DFT results

With r²SCAN+SOC, we obtain for a neutral missing Nb atom (V_Nb) (site 3 of 3) in monoclinic C3 Nb2 Ta1 in C2/m (36-atom cell, from the pure elements) an energy of formation of 4.09 eV.